intermediate in the aqueous cleavage of the Si-Br bond of Si(SiH3)3-Br (a cluster model of silicon after a halogen's etch) by HF2⁻, 6 further explicit waters, etchant at 1 mol/L, associative path; at this point: adduct by B3LYP-D4/C-PCM -> Si-Br distance (bond to the leaving group) 2.879 Å, Si-F distance (new bond) 1.746 Å, angle between the new bond and the bond to the leaving group 180 degrees